Calculated properties

[DFT (r2SCAN)] Pt5Sb (Cmmm): DOS(EF) (with SOC) = 0.78 per eV per atom
[DFT (r2SCAN)] orthorhombic NiCu3Au4 (Pmmm): DOS(EF) (with SOC) = 0.41 per eV per atom
[DFT (r2SCAN)] hexagonal Zr3Ti3GaSb2 (P-62m): DOS(EF) (with SOC) = 0.27 per eV per atom
[DFT (r2SCAN)] hexagonal HfCu2Zn (P63/mmc): DOS(EF) (with SOC) = 0.47 per eV per atom, binding energy per atom relative to free atoms (SOC included) = 4.03 eV/atom
[DFT (r2SCAN)] cubic YPdAgAu (F-43m): DOS(EF) (with SOC) = 0.38 per eV per atom
[r²SCAN+rVV10] triclinic IrNb15S32 (P1): DOS(EF) (with SOC) = 0.23 per eV per atom, binding energy per atom relative to free atoms (SOC included) = 5.41 eV/atom
[DFT (r2SCAN)] cubic YbNiCu4 (F-43m): DOS(EF) (with SOC) = 1.12 per eV per atom
[DFT (r2SCAN)] cubic Sr4MgSb3O12 (Im-3m): DOS(EF) (with SOC) = 0.07 per eV per atom
[DFT (r2SCAN)] orthorhombic CrRh5Pt6 (Immm): DOS(EF) (with SOC) = 1.29 per eV per atom, binding energy per atom relative to free atoms (SOC included) = 5.17 eV/atom
[DFT (r2SCAN)] orthorhombic V12IrSi3 (Pmmm): DOS(EF) (with SOC) = 0.96 per eV per atom, binding energy per atom relative to free atoms (SOC included) = 5.27 eV/atom
[DFT (r2SCAN)] tetragonal Sr2MgPt3Si4 (P-4m2): DOS(EF) (with SOC) = 0.39 per eV per atom
[DFT (r2SCAN)] orthorhombic YMg5Ir (Cmcm): DOS(EF) (with SOC) = 0.37 per eV per atom, binding energy per atom relative to free atoms (SOC included) = 3.02 eV/atom
[DFT (r2SCAN)] cubic PdPtAuZn (F-43m): DOS(EF) (with SOC) = 0.28 per eV per atom
[DFT (r2SCAN)] orthorhombic Pd5CuAu6 (Cmmm): DOS(EF) (with SOC) = 0.32 per eV per atom
[DFT (r2SCAN)] monoclinic Nb4W2Ga3C3 (C2/c): DOS(EF) (with SOC) = 0.39 per eV per atom
[r²SCAN+rVV10] monoclinic CsNpRuS3 (P21/m): DOS(EF) (with SOC) = 0.20 per eV per atom